Calculated properties

crystal; symmetry; system; functional; remark; direction-averaged surface stress (tensile positive) [N/m]
BiMnO3 (001); C2/c, #15; a half layer of Mn termination above O; r²SCAN; -; 0.1
Nd2US5 (110); Pnma, #62; S termination above 2 S; r²SCAN; 4f levels left out; 0.8
Pd3PtS4; P42/m; (100) surface, ending in half a plane of Pd over Pd and 2 S; r²SCAN; -; 0.2
Pd3Te4 (20-1); C2/m, #12; Te termination above Pd; r²SCAN; -; 1.1